Computed values

With DFT (PBEsol), we obtain for Ag$_5$Pt$_4$Ni [#47] a theoretical band gap of 0.00 eV.
With PET-OMat-S (machine-learned potential), we obtain for PbGa$_2$ [#139] a formation energy per atom of 0.06 eV/atom.
With r2SCAN meta-GGA, we obtain for HfZrW$_2$C$_4$ [#10] a density of electronic states g(E) within roughly 0.2 eV on either side of the Fermi level of 0.263 states/eV per atom, a polycrystalline shear modulus in the Voigt-Reuss-Hill approximation of 217.5 GPa, a VRH-averaged elastic modulus E of 528.9 GPa, a Hill-averaged Poisson ratio of 0.216, a longitudinal wave velocity of the polycrystalline aggregate of 6.927 km/s and an aggregate shear-wave velocity V$_S$ of 4.169 km/s.
Calculations on CoCr$_2$Se$_4$ [#12] (biaxially strained by +3% in the (001) plane, cell otherwise fixed) with DFT-LDA yield a net magnetic moment μ of 0.97 μ_B/atom.
Calculations on CaLaRh4Ge4 [P4/mmm] with HSEsol yield an average volume per atom of 17.7 Å³ per atom.
With DFT-LDA, we obtain for ordered Ge$_{0.75}$Si$_{0.25}$ [#11] ((001)-plane biaxial strain: +2%) (remark: without LO-TO splitting) a highest Γ-point phonon frequency of 457 cm^-1.
With r²SCANh, we obtain for BiIn$_2$FeO$_6$ [#146] (remark: not the ground state) a theoretical band gap of 2.33 eV.
With DFT (PBEsol), we obtain for MnFeCoNi [#119] an a of 3.461 Å, a c of 6.913 Å, a density of 9.162 g cm⁻³, a mean nearest-neighbour distance of 2.446 Å, a shortest Mn–X distance (X in the first shell) of 2.446 Å and a maximum distance from Mn to its first-shell neighbors of 2.447 Å.